DFT results

Ni(111) (clean surface), surface Ni atom (bonded to H and 9 Ni, and to C of the adsorbate; level with the adsorbate-free surface's top heavy atom; one of 2 alike) beside the adsorbed product of the step ZnEt2 → ZnEt* + Et*, coverage 1.20 per nm² / r2SCAN+rVV10 (remark: the product may have lower forms) / length of the Ni–H bond 1.84 Å / minimum bond distance r_min(Ni–Ni) 2.43 Å / largest bond length d(Ni–Ni) 2.51 Å / length of the Ni-C bond to the adsorbed species 2.17 Å